Computed values

Pd12 Ti3 Zr1 (P4/mmm) was studied in r2SCAN, where its (ρλ)_max (worst transport axis) equals 50.0 ×10⁻¹⁶ Ω m². La2ScRhPd2Sn3 (Amm2) was studied in r2SCAN, where its (ρλ)_max (worst transport axis) equals 38.2 ×10⁻¹⁶ Ω m². Within r2SCAN, LaPd2In (P63/mmc) is found to have a (ρλ)_max (worst transport axis) of 22.8 ×10⁻¹⁶ Ω m². LaNi2GaAs (P4/nmm) was studied in r2SCAN, where its (ρλ)_max (worst transport axis) equals 20.5 ×10⁻¹⁶ Ω m². Within r2SCAN, ScCuAl (P-62m) is found to have a (ρλ)_max (worst transport axis) of 40.7 ×10⁻¹⁶ Ω m². Within r2SCAN, Fe1 Mo2 W8 (C2/m) is found to have a (ρλ)_max (worst transport axis) of 23.0 ×10⁻¹⁶ Ω m². Within r2SCAN, Ge2 Ni1 Sm1 (Cmcm) is found to have a (ρλ)_max (worst transport axis) of 23.8 ×10⁻¹⁶ Ω m². Y2ZrAs3 (I4/mmm) was studied in r2SCAN, where its (ρλ)_max (worst transport axis) equals 22.5 ×10⁻¹⁶ Ω m². Within r2SCAN+rVV10, Ba2 In1 Ni1 (Cm) is found to have a (ρλ)_max (worst transport axis) of 57.9 ×10⁻¹⁶ Ω m². Within r2SCAN, Fe1 Rh6 Ti5 (Immm) is found to have a (ρλ)_max (worst transport axis) of 28.4 ×10⁻¹⁶ Ω m² and a current spin polarization of 16 %. Within r2SCAN, Hf4Zn2Al5 (P2/m) is found to have a (ρλ)_max (worst transport axis) of 39.5 ×10⁻¹⁶ Ω m². Within r2SCAN, B2 N3 Rh2 Y3 (I4/mmm) is found to have a (ρλ)_max (worst transport axis) of 44.7 ×10⁻¹⁶ Ω m².